First-principles data

Q: What does r²SCAN+DMFT at 600 K with no U on the anions, paramagnetic, from the conductivity under 0.5 eV give for LiNb₈O₁₀ in I4₁/amd?
A: The plasma energy of the conductivity under 0.5 eV by DMFT is 2.46 eV.